Simulation summary

We ran r²SCAN+rVV10 on the etch step *WBr2 + *Br → WBr3(g) (the W is an adatom, and takes Br from the terrace) on W(110) + 0.9 Br nm⁻² (terrace) (1.13 nm² surface cell) and found that its W-Br separation at the saddle point (bond formed in the reaction) is 2.62 angstrom, its W–Br distance at the saddle point, shorter of two bonds broken by the reaction is 3.95 angstrom, its W-Br interatomic distance at the saddle point, longer of two bonds the reaction breaks is 5.41 angstrom and its ν_imag of the transition state (lower bound) is 66 cm-1.